Crystal & Space group & Theory & Energy of mixing from Sb2Se2Te and Sb2Se2S in the R-3m structure [meV/atom] \\
\hline
monoclinic ordered Sb$_2$Se$_2$Te$_{0.5}$S$_{0.5}$ & P2/m, No. 10 & r2SCAN+rVV10 & 19.23 \\